At the TASK level, Ga on Al's site near the interface of amorphous Al2O3 on amorphous InGaZnO4 (0.4 Å into the amorphous Al2O3 from interface 2, at a site bonded to 4 O) (remark: one site in one model; shallow levels aren't counted) shows a stable charge state across the a-InGaZnO₄ band gap of 0.00 e.